1. YBa2CsBr8 (P2/m): r2SCAN+rVV10 electron m* at 3° relative to the a–b plane normal 0.73 m_0, electron effective mass in a direction tilted 3 degrees from the a axis 4.3 m_0, effective electron mass in the b direction 15 m_0
2. HgRb2I2F2 (I4/mmm): r2SCAN+rVV10 me* (∥ ab) 0.68 m_0, conduction-band effective mass along c 0.29 m_0
3. BaSeS2 (C2/c): r2SCAN+rVV10 electron effective mass at 17° from [10−1] 0.23 m_0, effective electron mass in the b direction 0.60 m_0, electron effective mass at 13° from [101] 1.1 m_0
4. Cs4AuSF (I4mm): r2SCAN+rVV10 me* (∥ ab) 0.56 m_0